Calculated properties

Within VASP (HSE06 on PBE+U geometries), Be in 20 nm of Ga17In19N36 is found to have a level above the valence edge of 0.7980 eV, a barrier to electron capture of 0.0139 eV and a log10 of the SRH lifetime of -9.81 s.

Within r2SCAN+rVV10, cubic Hf2MoPd [Fm-3m] is found to have a volume of 17.6 Å³ per atom.

Within our DFT code (PBEsol), Si: silicon with 3 N and 1 Si added, in charge state +1, structure c219aa is found to have an energy from the start of -0.37 eV.

Within RPBE harmonic vibrations, Pt3Sn/Ru/Pt(111) at −2% strain, 150 °C is found to have a M-CO stretch of atop CO of 457 cm⁻¹.

Within r2SCAN, the (21-31) surface of NdPt2H2 [P6/mmm] is found to have a surface energy of 0.95 J/m².

the hexagonal Ba2Cu3Si(11-21) surface [P6/mmm] was studied in r2SCAN, where its surface energy equals 0.67 J/m².

Within r2SCAN+rVV10, SrThSb [I4/mmm] (face: (0 0 1)) is found to have a mean surface energy of the equilibrium shape of 0.78 J/m², a share of the equilibrium shape on its main form of face of 43 %, a flatness of the equilibrium shape of 1.78, an elongation of the equilibrium shape of 1, a sphericity of the equilibrium shape of 0.86 and a formation energy of a 5 nm particle of -0.674 eV per atom.

Within r2SCAN, the tetragonal LiScC(001) surface [P4/nmm] is found to have a work function of 3.46 eV.

Within PBE, tetragonal CsRh2Si2 [I4/mmm] (spin polarization neglected) is found to have a formation energy of -0.51 eV per atom.

the hexagonal TlScS2(0001) surface [P63/mmc] (against: TiO2) was studied in HSE06, with the vacuum from r2SCAN+rVV10, where its ionisation energy by HSE06 equals 3.89 eV and its electron affinity by HSE06 equals 2.45 eV.

hexagonal Li2RaBaH6 [P63/mmc] was studied in r2SCAN, where its volume equals 13.4 Å³ per atom.

Within r2SCAN, tetragonal ScCo4B4 [I41/acd] is found to have a largest atomic moment of 0.60 μB and a magnetisation of 0.32 T.

CuZnTe2 [I-42d] was studied in PBE, where its volume equals 27.5 Å³ per atom.

Within HSE06, with the vacuum from r2SCAN, the rhombohedral ScAlO3(11-20) surface [R3c] (against: InP) is found to have an ionisation energy by HSE06 of 8.04 eV and an electron affinity by HSE06 of 1.39 eV.

TlSbF8 [Cmmm] was studied in r2SCAN, where its density-of-states mass of the electrons equals 0.77 mₑ, its electron mass in the lightest direction equals 0.77 mₑ, its electron mass in the heaviest direction equals 0.79 mₑ, its electrons' distance to the next band at their edge equals 3.31 eV, its density-of-states mass of the holes equals 8.11 mₑ and its hole mass in the lightest direction equals 2.26 mₑ.

CsSbO3 [R-3] was studied in rev-vdW-DF2, where its density equals 5.30 g/cm³ and its energy above competing phases equals -16 meV/atom.